First-principles data

Compound & Space group & System & Functional & Remark & Result & lab value \\
\hline
BaTe2F10 & C2/c & (100) surface & r²SCAN+rVV10 & - & ionization energy 7.77 eV & - \\
Sr₄Mg₃Ga₅ & P6₃/mmc, hexagonal & - & r²SCAN+rVV10 & - & volume 25.1 Å³/atom & - \\
RhAsSe & P2₁3, cubic & - & DFT-HSE06 & - & computed least direct gap 1.95 eV & - \\
Ca2Zn3Ga & Cm & - & DFT-r2SCAN & - & shear modulus 34 GPa; Young's modulus 84 GPa & - \\
CaGaN & P4/nmm, tetragonal & - & DFT-r2SCAN & - & elongation of the equilibrium shape 1.45; flatness of the equilibrium shape 1; share of the equilibrium shape on its main form of face 74 %; mean surface energy of the equilibrium shape 0.70 J/m²; formation energy of a 5 nm particle -0.757 eV per atom; sphericity of the equilibrium shape 0.80 & - \\
Cr3BO6 & Pnma & - & DFT-r2SCAN & the magnetic order is undecided & net moment 0.00 μB/atom & - \\
NiCoO₃ & P-1, triclinic & - & r²SCAN+U & - & energy of formation -1.04 eV/atom & - \\
LaAu₂Al₂(112) & P4/nmm, tetragonal & slab: large & DFT-r2SCAN & - & adsorption energy of O by r2SCAN -2.56 eV & - \\
Cu₅Au₇(001) & P4/mmm, tetragonal & - & DFT-r2SCAN & - & surface energy 0.86 J/m2 & - \\
K₃VO₄ & I-42m, tetragonal & - & DFT-HSE06 & - & computed band gap 5.46 eV & - \\
Y₃C₂ & P-3m1, trigonal & - & rev-vdW-DF2 & - & energy of formation -0.38 eV/atom & - \\
Gd₄Ni₃C₅ & C2/m, monoclinic & - & DFT-r2SCAN & - & computed band gap 0.00 eV & - \\
Mg7CdZn8Si16As32 & I-4 & - & r²SCANh & - & net moment 0.00 μB/atom & - \\
Y2ZnS4 & Fd-3m & neutral S vacancy, S-rich & DFT-r2SCAN & - & defect formation energy 3.29 eV & - \\
Ba₂Si₅N₈ & Pmn2₁, orthorhombic & - & DFT-r2SCAN & - & density 4.63 g/cm³; energy above competing phases -18 meV/atom; cohesive energy 5.75 eV/atom & - \\
phenakite-type Be₂GeO₄ & - & - & DFT-r2SCAN & - & volume 9.4 Å³/atom & - \\
β-Ta₂N & - & species: O2 & DFT-r2SCAN & - & energy given off on taking up O2 8.34 eV per molecule; mass that the first step takes up as O2 10.6 % & - \\
CoCd15Sn16As24P8 & P1 & - & r²SCAN+rVV10 & - & computed band gap 0.27 eV & - \\
Sr₂Ag₂In & C2/c, monoclinic & - & DFT-r2SCAN & - & shear modulus 16 GPa; Young's modulus 43 GPa & - \\
geikielite (MgTiO₃) & - & - & TASK & - & computed band gap 4.51 eV & band gap 3.7 eV (geikielite) \\
CuTl₂As(0001) & R3m, rhombohedral & - & RPBE & on the second side of (0001), next to As and Tl & barrier to splitting gaseous O2 in RPBE 0.18 eV; transition-state energy for splitting O2 in RPBE 0.18 eV & - \\
Sc₅Sb₄S & R-3m, rhombohedral & - & r²SCAN+rVV10 & - & shear modulus 46 GPa; Young's modulus 114 GPa & - \\
alpha-quartz GeO2 & P3121 & - & DFT-HSE06 & - & energy of formation -1.68 eV/atom & formation enthalpy -132.6 kcal/mol (hexagonal) \\
Ruddlesden–Popper KLaTiO₄ & - & - & DFT-r2SCAN & - & energy of formation -3.27 eV/atom & - \\